Q: What does r2SCAN+rVV10 give for the reaction S-S + HBr → S-Br + H-S of one molecule with one S-S bond in GeS2 (amorphous) (at one 2.06 Å bond picked as typical, with the attacked S bonded to 2 S, and the leaving S to 1 S and 1 Ge at an angle of 96° to the bond, with the molecule beside it, before it reacts) (remark: a learned potential made the glass)?
A: The Bader charge of the attacked S is 0.03 e, the Bader charge of the leaving S is -0.37 e, the Bader charge of the molecule's Br is -0.14 e and the Bader charge of the transferred H is 0.16 e.